## delafossite AgInO2 in R-3m, +2.4% uniaxial strain along [1-100]
HSE06 results
mean transverse strain: -0.569 %

## rhombohedral SeSn₃Te₂ in #155
LDA results
density of states within about 0.2 eV of the Fermi level: 0.359 states/eV per atom

## SrMgCu2Si2 in P-3m1
HSEsol results
remark: without LO-TO splitting
highest zone-center phonon: 308 cm⁻¹

## CdCrF6 in R-3, on the lattice of ZnCrF6
r²SCAN results
calculated band gap: 0.6 eV

## orthorhombic ClCs₂I₃Sr in #71
DD-RSH-CAM results
calculated smallest direct gap: 6.599 eV

## orthorhombic CSi₆Sn₃ in #44, under an applied pressure of 2 GPa
HSE06 results
density of states within about 0.2 eV of the Fermi level: 0.090 states/eV per atom

## Sr2NF in R-3m
PET-OMAD-S (machine-learned potential) results
volume: 18 Å³ per atom

## monoclinic AsBi₃Mg₂ in #5
HSEsol+SOC results
calculated smallest direct gap: 0.241 eV